First-principles data

Q: What does rev-vdW-DF2 give for Ru(tmm)(CO)2* dissociation to Ru(CO)2* + tmm* on the (0001) facet of ruthenium (tmm: trimethylenemethane) (remark: the saddle has no imaginary mode on a rigid slab)?
A: The stretched Ru-C bond length in the TS geometry (bond breaking) is 3.35 Å, the transition-state net Bader charge of the adsorbate is -1.12 e and the ZPE correction to the forward barrier is -0.07 eV.